Simulation summary

1. C$_{11}$H$_{12}$O$_3$ (C2, no. 5): r²SCAN+rVV10 volume 8.4 Å3/atom
2. Hf$_2$IrSi$_2$ (Immm, no. 71): r2SCAN volume 16.2 Å3/atom
3. Al$_4$GeS$_4$ (Pa-3, no. 205): r2SCAN volume 21.3 Å3/atom
4. YAg$_3$Ga (Pmmn, no. 59): r2SCAN volume 19.6 Å3/atom
5. SrAlH$_4$I (C2/m, no. 12): r2SCAN volume 18.4 Å3/atom
6. CaRuCu (Imma): r2SCAN volume 17.1 Å3/atom
7. Ca3UPu2N6 (C2/m): r2SCAN volume 15.2 Å3/atom
8. Y2Sc3Ga4 (P21/c): r2SCAN volume 21.9 Å3/atom
9. SrPdPuSe$_3$ (Cmcm, no. 63): r2SCAN volume 24.9 Å3/atom
10. Ra$_2$OsH$_6$ (Fm-3m, no. 225): r2SCAN volume 15.8 Å3/atom
11. C$_{13}$H$_{17}$N$_7$O (P-1, no. 2): r²SCAN+rVV10 volume 8.8 Å3/atom
12. Y$_3$Ru$_2$Si$_4$ (C2/m, no. 12): r2SCAN volume 18.8 Å3/atom
13. Y$_4$FeGa$_6$Ge$_6$ (Im-3m, no. 229): r2SCAN volume 18.7 Å3/atom
14. Ti2Te3 (P-31c): r²SCAN+rVV10 volume 25.1 Å3/atom
15. SrBiOsO$_6$ (P-31c, no. 163): r2SCAN volume 15.3 Å3/atom
16. SrIn$_8$Bi$_6$ (R-3, no. 148): r²SCAN+rVV10 volume 32.6 Å3/atom
17. Li$_3$Cu$_4$FeO$_8$ (C2/m, no. 12): r²SCAN+U volume 9.0 Å3/atom
18. Sr2MgPd4P3 (P-4m2): r2SCAN volume 18.6 Å3/atom
19. Cs$_3$Rb$_3$SrI$_8$ (R-3m, no. 166): r²SCAN+rVV10 volume 54.8 Å3/atom
20. Ti$_8$PtCu$_3$ (P4/mmm, no. 123): r2SCAN volume 15.4 Å3/atom
21. PdV$_4$S$_8$ (P6$_3$/mmc, no. 194): r2SCAN volume 16.6 Å3/atom
22. WCo$_2$Ni (P4/mmm, no. 123): r2SCAN volume 11.5 Å3/atom
23. Mg$_2$Pd$_7$Sb$_2$ (Imm2, no. 44): r2SCAN volume 16.8 Å3/atom
24. Ba3Au (Cmcm): r²SCAN+rVV10 volume 46.4 Å3/atom